Simulation summary

gaseous CrO2(NH2)2, name: diamidodioxochromium by binary-encounter-Bethe (BEB) theory on Hartree-Fock orbitals with an ωB97M-V threshold (remark: not checked against measurements; its ionization threshold is unsure; Hartree-Fock's electronic state may differ from DFT's; a structure keeps a stray imaginary mode) -> peak total electron-impact ionization cross section 10.3 Å², electron energy at the peak of the ionization cross section 93 eV
gaseous Zn(acac), name: (acetylacetonato)zinc by binary-encounter-Bethe (BEB) theory on Hartree-Fock orbitals with an ωB97M-V threshold (remark: not checked against measurements) -> peak total electron-impact ionization cross section 16.0 Å², electron energy at the peak of the ionization cross section 84 eV
gaseous SiBr(OMe)2, name: bromodimethoxosilicon by binary-encounter-Bethe (BEB) theory on Hartree-Fock orbitals with an ωB97M-V threshold (remark: not checked against measurements) -> peak total electron-impact ionization cross section 14.7 Å², electron energy at the peak of the ionization cross section 76 eV
gaseous MoO2, name: molybdenum dioxide by binary-encounter-Bethe (BEB) theory on Hartree-Fock orbitals with an ωB97M-V threshold (remark: not checked against measurements; Hartree-Fock's electronic state may differ from DFT's) -> peak total electron-impact ionization cross section 7.37 Å², electron energy at the peak of the ionization cross section 88 eV
gaseous PbH4, name: lead tetrahydride by binary-encounter-Bethe (BEB) theory on Hartree-Fock orbitals with an ωB97M-V threshold (remark: not checked against measurements; too low, as an outer core shell is left out) -> peak total electron-impact ionization cross section 6.53 Å², electron energy at the peak of the ionization cross section 52 eV
gaseous IrO4, name: iridium tetroxide by binary-encounter-Bethe (BEB) theory on Hartree-Fock orbitals with an ωB97M-V threshold (remark: not checked against measurements; its ionization threshold is unsure; Hartree-Fock's electronic state may differ from DFT's) -> peak total electron-impact ionization cross section 8.59 Å², electron energy at the peak of the ionization cross section 105 eV
gaseous CuCp(PF3), name: (cyclopentadienyl)(trifluorophosphine)copper by binary-encounter-Bethe (BEB) theory on Hartree-Fock orbitals with an ωB97M-V threshold (remark: not checked against measurements; Hartree-Fock's electronic state may differ from DFT's) -> peak total electron-impact ionization cross section 17.3 Å², electron energy at the peak of the ionization cross section 97 eV
gaseous Ta(NtBu)(NEtMe), name: (tert-butylimido)(ethylmethylamido)tantalum by binary-encounter-Bethe (BEB) theory on Hartree-Fock orbitals with an ωB97M-V threshold (remark: not checked against measurements; Hartree-Fock's electronic state may differ from DFT's) -> peak total electron-impact ionization cross section 27.9 Å², electron energy at the peak of the ionization cross section 72 eV
gaseous TiMe2, name: dimethyltitanium by binary-encounter-Bethe (BEB) theory on Hartree-Fock orbitals with an ωB97M-V threshold (remark: not checked against measurements; Hartree-Fock's electronic state may differ from DFT's) -> peak total electron-impact ionization cross section 10.8 Å², electron energy at the peak of the ionization cross section 68 eV
gaseous AlH2(SiMe3), name: dihydrido(trimethylsilyl)aluminium by binary-encounter-Bethe (BEB) theory on Hartree-Fock orbitals with an ωB97M-V threshold (remark: not checked against measurements) -> peak total electron-impact ionization cross section 16.3 Å², electron energy at the peak of the ionization cross section 64 eV
gaseous InH3(SMe2), name: (dimethyl sulfide)trihydridoindium by binary-encounter-Bethe (BEB) theory on Hartree-Fock orbitals with an ωB97M-V threshold (remark: not checked against measurements) -> peak total electron-impact ionization cross section 14.6 Å², electron energy at the peak of the ionization cross section 70 eV
gaseous MnOBr2, name: dibromooxomanganese by binary-encounter-Bethe (BEB) theory on Hartree-Fock orbitals with an ωB97M-V threshold (remark: not checked against measurements; its ionization threshold is unsure; Hartree-Fock's electronic state may differ from DFT's) -> peak total electron-impact ionization cross section 11.3 Å², electron energy at the peak of the ionization cross section 71 eV